| formula | symmetry | system | functional | result |
|---|---|---|---|---|
| potassium gold phosphide K₂AuP | Cmcm | - | r2SCAN and r2SCAN+rVV10 | optical permittivity ε_opt 6.32; lattice contribution to the static dielectric constant 4.84; refraction index 2.51; birefringence Δn 0.801; sub-bandgap reflectance 0.186; electronic polarizability αe 16.6 Å³ per formula unit |
| strontium nitride hydride | R-3m | - | r²SCAN | formation enthalpy -0.77 eV atom⁻¹ |
| K₂ScSi₄O₁₀F | I4/m | conduction electrons | r2SCAN + SOC | thermopower at 300 K for a doping level of 1e+18 cm⁻³ -413 uV/K; thermopower at 300 K for a doping level of 1e+19 cm⁻³ -222 uV/K; thermopower at 300 K for a doping level of 1e+20 cm⁻³ -75 uV/K; thermopower at 300 K for a doping level of 1e+21 cm⁻³ -26 uV/K |
| RbAlF4 | P4/mmm | electrons | r2SCAN + SOC | thermopower at 300 K for a doping level of 1e+18 cm⁻³ -406 uV/K; thermopower at 300 K for a doping level of 1e+19 cm⁻³ -215 uV/K; thermopower at 300 K for a doping level of 1e+20 cm⁻³ -69 uV/K |
| wolframite-type scandium tantalate | - | p-type carriers | r2SCAN + SOC | peak thermoelectric power factor per relaxation time at 300 K 21 ×10¹⁰ W/(m K² s); peak thermoelectric power factor per relaxation time at 600 K 38 ×10¹⁰ W/(m K² s); peak thermoelectric power factor per relaxation time at 900 K 43 ×10¹⁰ W/(m K² s) |
| 1T-hafnium disulphide | - | - | r2SCAN+rVV10 | αV/3 at 300 K 12.1 ppm/°C; fully quasi-harmonic thermal expansion coefficient at 300 K 13.5 ppm/°C; mean Gruneisen coefficient γ(300 K) 0.62; (∂P/∂T)_V at 300 K 1.0 MPa/K; relative volume increase due to zero-point motion 0.44 % of volume; V(300 K) 22.65 Å3/atom |
| BiSiF₇ | P2₁ | - | r²SCAN | maximum thickness-shear electromechanical coupling coefficient k² 3.6 %; max. e31,f (clamped film) 0.24 C m⁻²; largest piezoelectric energy harvesting (PEH) figure of merit 0.57 GPa |
| catamarcaite Cu₆GeWS₈ | - | absolute temperature 300 K | r²SCAN | lattice contribution to the thermal conductivity parallel to a 6.6 W/m-K; b-axis lattice thermal conductivity 6.6 W/m-K; LTC along the c-axis 5.0 W/m-K |